We ran DFT (PBEsol) on orthorhombic SrPdFeP<sub>2</sub> (F222) and found that its total magnetic moment per atom is 0.0 Bohr magnetons per atom.
We ran r2SCAN meta-GGA on trigonal AcRuCoO<sub>6</sub> (P-31m) and found that its total magnetic moment per atom is 0.4 Bohr magnetons per atom.
We ran optB88-vdW on orthorhombic V<sub>2</sub>Pd<sub>3</sub>Pt<sub>3</sub> (Fmmm) and found that its total magnetic moment per atom is 0.3 Bohr magnetons per atom.
When manganese aluminum boride MAB phase (Cmmm) (uniaxial [001] strain of +1%) is calculated with HSE06 hybrid DFT, the total magnetic moment per atom is 0.2 Bohr magnetons per atom.
We ran r²SCAN+D3(BJ) on TiVSn2S8 (P2/m) (+2% biaxial strain in the (001) plane) and found that its total magnetic moment per atom is 0.1 Bohr magnetons per atom.
When Ta4IrRhCo2 (Amm2) (on the lattice of Zr4IrRhCo2) is calculated with DFT (PBEsol), the total magnetic moment per atom is 0.3 Bohr magnetons per atom.
We ran mBJ on triclinic CuMnO<sub>2</sub> (P-1) (uniaxial [100] strain of -2%) and found that its total magnetic moment per atom is 0.0 Bohr magnetons per atom.
We ran r2SCAN meta-GGA on trigonal Co<sub>5</sub>Pd<sub>4</sub>Ni (P3m1) and found that its total magnetic moment per atom is 1.2 Bohr magnetons per atom.
We ran HSE06 hybrid DFT on Fe3Mn2Pt4Ni3 (P2/m) (remark: not the ground state) and found that its total magnetic moment per atom is 1.9 Bohr magnetons per atom.
We ran HSE06 hybrid DFT on orthorhombic Ta<sub>3</sub>Co (Cmcm) (cell parameters taken from Ta<sub>3</sub>Rh) and found that its total magnetic moment per atom is 0.3 Bohr magnetons per atom.
When Fe5Pt4Ni4 (I4/m) (at 2 GPa) is calculated with BEEF-vdW, the total magnetic moment per atom is 1.4 Bohr magnetons per atom.
We ran r2SCAN meta-GGA on FeH3 (Pm-3m) and found that its total magnetic moment per atom is 0.2 Bohr magnetons per atom.
We ran r2SCAN meta-GGA on monoclinic Mn<sub>3</sub>FePd<sub>4</sub> (P2/m) ((001)-plane biaxial strain: +0.5%) and found that its total magnetic moment per atom is 2.1 Bohr magnetons per atom.
In experiments on Cu2MnSn (Heusler, Fm-3m), the saturation moment per atom is 1.03 μB (0 K). We ran r2SCAN meta-GGA on cubic Cu<sub>2</sub>MnSn (Fm-3m) (magnetic configuration: parallel) and found that its total magnetic moment per atom is 1.0 Bohr magnetons per atom.
We ran r2SCAN meta-GGA on tetragonal CrPd<sub>4</sub>Au<sub>3</sub> (I4/mmm) (↑↓↑↓ spin stacking of (001) planes) and found that its total magnetic moment per atom is 0.0 Bohr magnetons per atom.
We ran DFT-LDA on tetragonal V<sub>2</sub>CrIr<sub>9</sub> (P4/mmm) and found that its total magnetic moment per atom is 0.1 Bohr magnetons per atom.